| compound | space group | system | functional | result |
|---|---|---|---|---|
| Pt3AuZn2 | P4/mmm | - | r²SCAN | lattice constant a 2.860 Å; lattice constant c 10.92 Å; density 16.97 g/cm³; mean distance to the nearest neighbour 2.669 Å; shortest distance between two atoms 2.622 Å |
| L12 titanium trialuminide | Pm-3m | Fe<sub>Al</sub> center, 1 in every 24 substituted | PBEsol | density of states within about 0.4 eV of the Fermi level 0.507 states/eV per atom; spin polarisation near the Fermi level -7.20 %; largest spin moment on one atom 1.182 μB |